First-principles data

[r2SCAN] bixbyite indium oxide, W-for-In substitution neighboring a Zr-for-In substitution: minimum computed energy of the pair at 5.08 Å relative to the pair at its shortest separation (total charge +4) = -0.09 eV, minimum computed energy of the pair at 5.13 Å relative to the pair at its shortest separation (total charge +4) = -0.13 eV